Relaxed structures from a DFT study of Na on Zn's site at the Zn core of the 30° Shockley partial in ZnSe (F-43m)

They can include metastable forms and reference structures, such as a clean host or a free molecule. Learned potentials proposed many of the starting structures, and made any amorphous part.

The defect in the dipole's cell (NaSe288Zn287, charge +1), relaxed in r2SCAN:
576
Lattice="21.4935 -19.6491 0.9503 20.2659 19.6491 -1.1305 0 0 16.0278" pbc="T T T"
Se 11.009 9.395 -0.546
Zn 27.237 10.226 -0.502
Se 27.232 12.664 -0.467
Se 15.69 6.126 -0.383
Zn 24.959 6.953 -0.39
Se 17.988 9.389 -0.381
Se 24.933 9.396 -0.414
Zn 13.329 10.214 -0.444
Zn 20.303 10.209 -0.369
Se 13.349 12.685 -0.448
Se 20.315 12.663 -0.351
Zn 15.688 13.468 -0.376
Zn 22.628 13.49 -0.374
Zn 22.722 3.673 -0.255
Se 22.659 6.121 -0.337
Zn 18.007 6.935 -0.344
Se 22.678 15.945 -0.3
Zn 18.078 16.764 -0.272
Se 25.209 -0.438 -0.069
Zn 20.577 0.401 -0.102
Zn 27.468 0.417 -0.102
Zn 25.406 -2.894 0.109
Se 32.166 -0.453 0.102
Se 30.111 -3.703 0.216
Se 13.906 -6.973 0.334
Zn 30.153 -6.176 0.314
Zn 11.541 -2.893 0.282
Zn 32.439 -2.936 0.43
Zn 9.284 -6.197 0.539
Se 9.278 -3.767 0.598
Se 37.245 -3.728 0.638
Zn 4.726 -2.866 0.777
Se 39.763 -0.43 0.792
Se 4.889 -0.41 0.948
Zn 9.403 0.359 0.948
Zn 37.48 0.407 0.903
Zn 2.589 0.428 0.996
Se 37.609 2.87 1.088
Zn 5.126 3.689 1.21
Zn 33.156 3.801 1.32
Se 33.068 6.221 1.288
Zn 30.593 0.721 1.425
Se 9.814 2.787 1.359
Zn 7.521 6.92 1.4
Se 12.166 6.066 1.525
Zn 28.417 6.999 1.492
Se 28.405 9.431 1.49
Se 30.784 3.058 1.551
Zn 12.176 3.578 1.564
Se 26.13 6.139 1.611
Zn 14.485 6.909 1.606
Se 14.493 9.379 1.562
Se 21.465 9.389 1.632
Zn 16.817 10.193 1.619
Zn 23.773 10.212 1.596
Se 16.84 12.651 1.631
Se 23.773 12.661 1.62
Zn 26.083 13.48 1.551
Se 16.943 2.853 1.717
Zn 19.251 3.669 1.748
Zn 26.172 3.699 1.686
Se 19.183 6.12 1.666
Zn 21.492 6.939 1.664
Zn 19.159 13.479 1.657
Se 19.217 15.935 1.727
Zn 21.536 16.772 1.715
Se 23.894 2.849 1.758
Se 14.845 -0.431 1.924
Se 21.748 -0.424 1.919
Zn 17.131 0.408 1.898
Zn 24.036 0.404 1.916
Se 28.624 -0.437 1.974
Se 24.277 -16.77 2.117
Zn 19.648 -15.948 2.145
Se 19.605 -3.684 2.078
Se 26.605 -3.687 2.14
Zn 14.968 -2.882 2.125
Zn 21.911 -2.875 2.072
Se 19.714 -13.493 2.217
Se 26.672 -13.502 2.234
Zn 22.028 -12.674 2.195
Se 22.04 -10.218 2.211
Zn 24.359 -9.412 2.226
Se 24.339 -6.952 2.185
Se 17.373 -6.946 2.221
Zn 26.66 -6.156 2.229
Zn 19.681 -6.136 2.171
Zn 28.936 -2.918 2.198
Zn 15.127 -12.647 2.313
Se 29.025 -10.251 2.313
Se 15.102 -10.207 2.336
Zn 17.412 -9.395 2.251
Se 31.357 -6.935 2.337
Zn 12.74 -6.157 2.34
Se 12.689 -3.721 2.287
Na 33.793 0.388 2.303
Zn 31.345 -9.416 2.394
Zn 10.455 -9.416 2.491
Se 10.439 -6.983 2.532
Zn 33.673 -6.059 2.468
Se 33.696 -3.56 2.483
Zn 8.152 -2.926 2.618
Zn 36.132 -2.833 2.638
Se 5.838 -3.724 2.76
Se 36.329 -0.435 2.83
Zn 40.883 0.415 2.829
Se 8.306 -0.528 2.861
Se 1.42 -0.419 2.973
Zn 6.052 0.411 2.99
Zn 36.472 3.749 3.108
Se 6.293 2.851 3.219
Se 34.208 2.945 3.278
Zn 31.915 7.014 3.316
Zn 8.679 3.547 3.389
Se 8.683 6.05 3.406
Se 29.59 6.228 3.492
Zn 10.997 6.909 3.509
Se 11.008 9.387 3.458
Zn 13.324 10.228 3.542
Zn 27.237 10.225 3.507
Se 13.34 12.703 3.52
Se 27.226 12.661 3.542
Se 13.41 2.823 3.613
Zn 29.565 3.814 3.565
Se 15.683 6.111 3.618
Zn 24.96 6.953 3.618
Se 17.987 9.382 3.626
Se 24.934 9.396 3.594
Zn 20.302 10.203 3.637
Zn 15.681 13.477 3.631
Zn 22.628 13.484 3.633
Se 27.33 2.884 3.708
Zn 15.729 3.652 3.694
Se 22.661 6.123 3.671
Zn 18.002 6.926 3.66
Se 20.315 12.658 3.655
Se 22.675 15.938 3.705
Zn 18.069 16.771 3.736
Se 20.43 2.85 3.765
Zn 22.726 3.676 3.754
Se 11.345 -0.54 3.938
Se 18.295 -0.42 3.914
Se 25.198 -0.431 3.946
Zn 13.604 0.379 3.871
Zn 20.588 0.404 3.914
Zn 27.444 0.457 3.947
Se 20.796 -16.779 4.136
Zn 23.114 -15.946 4.122
Se 16.14 -3.689 4.134
Se 23.094 -3.686 4.092
Zn 18.437 -2.869 4.075
Zn 25.407 -2.887 4.125
Se 23.183 -13.49 4.196
Zn 18.582 -12.652 4.23
Zn 25.506 -12.676 4.227
Se 25.531 -10.214 4.234
Zn 20.886 -9.398 4.216
Se 20.852 -6.944 4.18
Se 27.858 -6.939 4.246
Zn 16.208 -6.137 4.228
Zn 23.166 -6.143 4.182
Se 30.191 -3.623 4.231
Se 16.273 -13.453 4.302
Se 18.573 -10.203 4.251
Zn 13.939 -9.403 4.349
Zn 27.858 -9.411 4.295
Se 13.907 -6.963 4.336
Zn 30.182 -6.112 4.319
Zn 11.528 -2.914 4.322
Se 11.623 -10.204 4.479
Zn 9.272 -6.191 4.556
Se 9.251 -3.764 4.625
Se 37.234 -3.72 4.648
Zn 32.535 -2.816 4.554
Zn 4.721 -2.879 4.787
Se 32.691 -0.373 4.8
Se 39.745 -0.424 4.832
Zn 37.441 0.406 4.82
Se 4.845 -0.42 4.941
Zn 2.562 0.433 4.984
Se 37.62 2.862 5.075
Zn 5.113 3.696 5.207
Zn 33.108 3.834 5.223
Se 33.058 6.25 5.32
Zn 7.513 6.935 5.372
Zn 30.715 0.651 5.483
Se 9.908 2.79 5.453
Se 30.77 3.031 5.538
Se 12.189 6.113 5.533
Zn 28.416 7.01 5.509
Se 28.404 9.438 5.503
Zn 12.213 3.649 5.585
Se 26.129 6.147 5.623
Zn 14.507 6.935 5.605
Se 14.497 9.4 5.555
Se 21.466 9.389 5.64
Zn 16.822 10.201 5.623
Zn 23.775 10.213 5.605
Se 16.843 12.658 5.633
Se 23.776 12.662 5.628
Zn 26.086 13.483 5.562
Se 16.935 2.853 5.718
Zn 26.163 3.709 5.708
Se 19.18 6.119 5.673
Zn 21.49 6.938 5.672
Zn 19.163 13.481 5.66
Se 19.224 15.937 5.729
Zn 21.543 16.775 5.721
Se 23.89 2.851 5.771
Zn 19.246 3.668 5.753
Se 14.809 -0.427 5.902
Se 21.752 -0.423 5.936
Zn 10.293 0.351 5.869
Zn 17.106 0.406 5.887
Zn 24.038 0.407 5.937
Se 28.655 -0.408 5.963
Se 24.269 -16.767 6.122
Se 19.608 -3.682 6.089
Se 26.623 -3.678 6.147
Zn 14.971 -2.871 6.13
Zn 21.914 -2.874 6.083
Zn 19.656 -15.949 6.15
Se 19.718 -13.493 6.225
Se 26.667 -13.495 6.23
Zn 22.033 -12.673 6.206
Se 22.046 -10.216 6.22
Zn 24.365 -9.407 6.235
Se 17.375 -6.944 6.23
Se 24.349 -6.946 6.193
Zn 19.683 -6.134 6.181
Zn 26.671 -6.147 6.238
Zn 28.949 -2.885 6.19
Zn 15.122 -12.639 6.312
Se 15.101 -10.199 6.346
Se 29.021 -10.241 6.308
Zn 17.413 -9.392 6.259
Se 31.355 -6.942 6.34
Se 12.701 -3.739 6.298
Zn 31.342 -9.422 6.396
Zn 12.745 -6.175 6.352
Zn 10.457 -9.421 6.501
Se 10.442 -6.99 6.535
Zn 33.692 -6.151 6.488
Se 33.738 -3.683 6.53
Zn 36.088 -2.876 6.645
Zn 8.145 -2.884 6.659
Se 5.842 -3.719 6.77
Se 36.237 -0.416 6.819
Zn 40.903 0.419 6.838
Zn 33.968 0.468 6.751
Se 8.205 -0.449 6.86
Zn 5.976 0.468 6.944
Se 1.44 -0.416 6.992
Zn 36.483 3.701 7.077
Se 6.286 2.894 7.212
Se 34.161 2.888 7.207
Zn 31.903 7.025 7.338
Zn 8.665 3.671 7.369
Se 8.67 6.129 7.398
Zn 29.571 3.807 7.541
Se 29.588 6.223 7.504
Zn 11.005 6.919 7.521
Se 11.011 9.394 7.466
Zn 27.24 10.225 7.524
Se 13.359 12.668 7.546
Se 13.445 2.849 7.622
Se 15.69 6.128 7.624
Zn 24.96 6.956 7.631
Se 17.988 9.389 7.631
Se 24.935 9.399 7.604
Zn 13.336 10.201 7.558
Zn 20.304 10.208 7.643
Se 27.234 12.664 7.552
Zn 15.688 13.477 7.634
Zn 22.63 13.489 7.639
Se 27.335 2.884 7.718
Zn 15.756 3.675 7.706
Se 22.661 6.123 7.68
Zn 18.008 6.935 7.669
Se 20.316 12.662 7.661
Se 22.68 15.944 7.713
Zn 18.08 16.764 7.738
Se 20.425 2.851 7.773
Zn 22.722 3.676 7.767
Se 18.278 -0.416 7.914
Zn 13.712 0.424 7.921
Zn 20.576 0.404 7.92
Zn 27.474 0.455 7.95
Se 11.472 -0.47 7.974
Se 25.221 -0.428 7.955
Se 20.801 -16.776 8.147
Zn 23.121 -15.946 8.135
Se 16.136 -3.688 8.14
Se 23.103 -3.685 8.098
Zn 18.432 -2.865 8.081
Zn 25.418 -2.884 8.13
Se 23.188 -13.49 8.206
Zn 18.563 -12.673 8.231
Zn 25.515 -12.681 8.238
Se 25.535 -10.218 8.244
Zn 20.879 -9.404 8.221
Se 20.853 -6.949 8.186
Zn 16.206 -6.136 8.234
Zn 23.167 -6.142 8.187
Se 30.204 -3.618 8.231
Se 16.25 -13.496 8.299
Se 18.566 -10.219 8.256
Zn 27.864 -9.42 8.307
Se 27.865 -6.943 8.254
Zn 30.189 -6.113 8.324
Zn 11.542 -2.892 8.298
Zn 13.938 -9.405 8.361
Se 13.907 -6.966 8.351
Se 11.619 -10.197 8.499
Zn 32.568 -2.89 8.532
Zn 9.286 -6.197 8.557
Se 9.279 -3.767 8.613
Se 37.241 -3.711 8.647
Zn 4.727 -2.867 8.79
Se 32.78 -0.404 8.782
Se 39.718 -0.425 8.815
Zn 37.426 0.415 8.832
Se 4.889 -0.411 8.963
Zn 2.59 0.428 9.012
Zn 9.403 0.358 8.96
Se 37.598 2.863 9.077
Zn 5.126 3.689 9.224
Zn 33.096 3.775 9.235
Se 33.067 6.198 9.309
Se 9.814 2.786 9.372
Zn 7.519 6.918 9.413
Zn 30.768 0.642 9.46
Se 30.768 3.011 9.531
Se 12.166 6.063 9.537
Zn 28.424 6.985 9.532
Se 28.406 9.42 9.517
Zn 12.176 3.576 9.577
Se 26.129 6.143 9.634
Zn 14.486 6.903 9.617
Se 14.494 9.37 9.571
Se 21.463 9.39 9.647
Zn 16.815 10.193 9.631
Zn 23.772 10.212 9.612
Se 16.84 12.654 9.64
Se 23.773 12.66 9.634
Zn 26.082 13.48 9.567
Se 16.941 2.855 9.732
Zn 26.172 3.705 9.721
Se 19.181 6.121 9.68
Zn 21.49 6.94 9.68
Zn 19.161 13.477 9.668
Se 19.219 15.934 9.737
Zn 21.538 16.771 9.727
Se 23.896 2.849 9.779
Zn 19.25 3.671 9.764
Se 14.843 -0.431 9.939
Se 21.756 -0.422 9.938
Zn 17.128 0.409 9.913
Zn 24.048 0.404 9.944
Se 28.708 -0.417 9.955
Se 24.278 -16.77 10.135
Se 19.607 -3.685 10.092
Zn 14.966 -2.882 10.141
Zn 21.912 -2.874 10.085
Zn 19.648 -15.95 10.151
Se 19.707 -13.496 10.228
Se 26.67 -13.502 10.249
Zn 22.025 -12.674 10.208
Se 22.042 -10.217 10.225
Zn 24.361 -9.407 10.239
Se 17.372 -6.951 10.235
Se 24.35 -6.945 10.198
Zn 19.68 -6.138 10.184
Zn 26.672 -6.145 10.241
Se 26.634 -3.676 10.151
Zn 28.967 -2.897 10.202
Zn 15.122 -12.66 10.316
Se 29.022 -10.253 10.326
Zn 17.409 -9.401 10.264
Se 31.353 -6.945 10.349
Se 12.688 -3.723 10.303
Se 15.099 -10.22 10.35
Zn 31.339 -9.425 10.405
Zn 12.739 -6.159 10.359
Zn 10.452 -9.416 10.52
Zn 33.693 -6.172 10.495
Se 33.746 -3.703 10.534
Se 10.437 -6.984 10.553
Zn 8.152 -2.927 10.632
Zn 36.094 -2.893 10.654
Se 5.839 -3.724 10.774
Se 36.273 -0.431 10.832
Zn 40.869 0.418 10.834
Zn 34.029 0.479 10.763
Se 8.308 -0.529 10.874
Se 1.406 -0.418 10.983
Zn 6.055 0.41 11.003
Zn 36.485 3.706 11.097
Se 6.294 2.849 11.232
Se 34.168 2.888 11.225
Zn 31.91 6.982 11.337
Zn 8.679 3.544 11.403
Se 8.682 6.045 11.419
Se 29.602 6.162 11.517
Zn 10.996 6.9 11.521
Se 11.007 9.377 11.469
Zn 27.233 10.222 11.525
Se 13.408 2.822 11.627
Zn 29.606 3.729 11.598
Se 15.68 6.11 11.634
Zn 24.956 6.952 11.639
Se 17.984 9.382 11.638
Se 24.93 9.395 11.611
Zn 13.332 10.19 11.566
Se 13.357 12.656 11.557
Se 27.224 12.659 11.558
Zn 15.686 13.471 11.644
Zn 22.627 13.484 11.646
Se 27.345 2.867 11.726
Zn 15.727 3.652 11.708
Se 22.657 6.122 11.687
Zn 17.998 6.926 11.674
Zn 20.299 10.203 11.651
Se 20.313 12.658 11.668
Se 22.675 15.938 11.717
Se 20.429 2.85 11.78
Zn 22.726 3.676 11.773
Zn 18.079 16.761 11.75
Se 18.293 -0.422 11.927
Zn 13.603 0.379 11.885
Zn 20.587 0.403 11.927
Se 11.343 -0.542 11.953
Se 25.245 -0.429 11.954
Zn 27.519 0.44 11.951
Se 20.786 -16.779 12.148
Zn 23.11 -15.947 12.135
Se 16.139 -3.695 12.147
Se 23.097 -3.687 12.1
Zn 18.435 -2.872 12.087
Zn 25.41 -2.886 12.128
Se 23.177 -13.492 12.209
Zn 18.564 -12.673 12.241
Zn 25.502 -12.678 12.241
Se 25.529 -10.216 12.248
Zn 20.877 -9.407 12.228
Se 20.849 -6.951 12.192
Zn 16.204 -6.144 12.241
Zn 23.164 -6.146 12.191
Se 30.21 -3.62 12.246
Se 16.251 -13.497 12.31
Se 18.563 -10.222 12.263
Zn 27.857 -9.412 12.31
Se 27.862 -6.94 12.259
Zn 30.188 -6.112 12.334
Zn 11.527 -2.916 12.338
Zn 13.935 -9.419 12.364
Se 13.905 -6.977 12.35
Se 11.622 -10.233 12.499
Zn 32.587 -2.888 12.53
Zn 9.269 -6.191 12.573
Se 9.249 -3.765 12.641
Se 37.237 -3.716 12.661
Se 32.81 -0.42 12.685
Zn 4.721 -2.878 12.8
Se 39.722 -0.428 12.833
Zn 37.427 0.405 12.875
Se 4.844 -0.42 12.951
Zn 2.562 0.433 12.989
Se 37.598 2.855 13.09
Zn 5.111 3.693 13.219
Zn 33.069 3.739 13.288
Se 33.066 6.167 13.319
Zn 7.51 6.928 13.384
Se 9.907 2.789 13.467
Se 12.188 6.11 13.548
Zn 28.419 6.988 13.513
Se 28.404 9.42 13.512
Se 30.785 2.883 13.584
Zn 12.212 3.647 13.6
Se 26.13 6.134 13.636
Zn 14.507 6.929 13.627
Se 14.498 9.393 13.587
Zn 16.822 10.198 13.638
Zn 23.77 10.214 13.619
Se 16.844 12.656 13.648
Se 23.773 12.663 13.642
Zn 26.082 13.486 13.574
Se 16.933 2.851 13.733
Zn 26.179 3.693 13.728
Se 19.177 6.118 13.687
Zn 21.486 6.938 13.686
Se 21.462 9.389 13.654
Zn 19.164 13.479 13.676
Se 19.226 15.935 13.744
Zn 21.544 16.775 13.734
Se 23.899 2.846 13.783
Zn 19.243 3.667 13.766
Se 14.807 -0.43 13.916
Se 21.758 -0.426 13.942
Zn 10.292 0.35 13.885
Zn 17.103 0.404 13.9
Zn 24.049 0.4 13.931
Zn 30.921 0.462 13.915
Se 28.696 -0.438 13.969
Se 24.265 -16.768 14.133
Se 19.606 -3.688 14.101
Zn 14.97 -2.875 14.143
Zn 21.912 -2.878 14.091
Zn 19.649 -15.954 14.163
Se 19.705 -13.5 14.238
Se 26.663 -13.5 14.243
Zn 22.023 -12.681 14.219
Se 22.036 -10.224 14.233
Zn 24.356 -9.417 14.248
Se 17.37 -6.957 14.243
Se 24.337 -6.957 14.205
Zn 26.658 -6.164 14.247
Zn 19.678 -6.141 14.192
Se 26.602 -3.697 14.152
Zn 28.922 -2.907 14.197
Zn 15.117 -12.67 14.331
Se 29.017 -10.251 14.321
Zn 17.404 -9.406 14.272
Se 12.7 -3.744 14.311
Se 15.094 -10.228 14.358
Zn 31.339 -9.436 14.407
Se 31.348 -6.96 14.354
Zn 12.743 -6.181 14.364
Zn 10.454 -9.431 14.512
Se 10.441 -6.999 14.548
Zn 33.688 -6.184 14.504
Se 33.736 -3.716 14.538
Zn 8.143 -2.883 14.674
Zn 36.088 -2.904 14.674
Zn 34.043 0.454 14.703
Se 5.84 -3.717 14.784
Zn 40.907 0.421 14.839
Se 8.203 -0.448 14.875
Se 36.269 -0.444 14.88
Se 1.443 -0.416 14.995
Zn 5.975 0.468 14.957
Zn 36.495 3.694 15.122
Se 6.285 2.894 15.225
Se 34.181 2.855 15.264
Zn 31.908 7 15.329
Zn 8.665 3.67 15.383
Se 8.67 6.128 15.412
Zn 29.605 3.787 15.544
Se 29.592 6.203 15.506
Zn 11.005 6.92 15.536
Se 13.445 2.849 15.637
Se 27.357 2.861 15.73
Zn 15.756 3.674 15.722
Se 20.424 2.849 15.783
Se 18.278 -0.419 15.924
Zn 13.711 0.423 15.935
Se 11.471 -0.471 15.989
Zn 23.116 -15.95 16.146
Se 23.093 -3.692 16.11
Zn 18.432 -2.868 16.093
Se 20.793 -16.776 16.157
Se 23.182 -13.496 16.218
Zn 20.875 -9.409 16.236
Se 20.846 -6.954 16.2
Zn 16.205 -6.14 16.246
Zn 23.16 -6.149 16.2
Se 16.136 -3.691 16.152
Se 16.248 -13.503 16.323
Zn 18.561 -12.676 16.252
Zn 25.509 -12.693 16.252
Se 18.561 -10.223 16.271
Se 25.522 -10.232 16.257
Zn 27.851 -9.446 16.322
Se 27.832 -6.976 16.267
Zn 13.937 -9.412 16.37
Se 11.622 -10.217 16.501
